Calculated properties

- Ga$_3$TaV$_4$ (Immm, #71): PBEsol volume 14.1 Å³/atom
- BaMgPdSr (R3m, #160): MACE-MPA-0 (machine-learned potential) volume 38.4 Å³/atom
- MgScZn3 (Cmcm): r²SCAN volume 17.4 Å³/atom
- PtRh$_2$ (I4/mmm, #139): r2SCAN+SOC volume 14.3 Å³/atom
- SrCaTi2O6 (I-42m): MACE-MPA-0 (machine-learned potential) volume 11.9 Å³/atom
- Hf$_2$Se$_6$Sn (P-31m, #162): HSE06+D3 volume 26.3 Å³/atom
- Co$_2$Sb$_2$Sr (I4/mmm, #139): r2SCAN+rVV10 volume 20.8 Å³/atom
- ZrTiB (Cm): mBEEF volume 14.9 Å³/atom
- Mo$_2$PtTi$_3$ (Cmmm, #65): EAM (force field) volume 16.4 Å³/atom
- Ba2Zn2PAsO (Cm): SevenNet-l3i5 (machine-learned potential) volume 22.8 Å³/atom
- NiAs-type BaO: HSE06 volume 20.4 Å³/atom
- Mo$_2$SnV$_3$ (Cmmm, #65): MACE-MPA-0 (machine-learned potential) volume 15.2 Å³/atom
- Ca10LiIn (P-1): HSE06 volume 39.4 Å³/atom
- Ag$_4$Al$_3$ (R3, #146): r2SCAN+SOC volume 16.4 Å³/atom
- Ba$_3$OsP$_6$Rh$_3$Ru$_2$ (F222, #22): HSEsol volume 19.2 Å³/atom
- AgCuLa$_2$ (Pmc2$_1$, #26): MACE-MPA-0 (machine-learned potential) volume 26.9 Å³/atom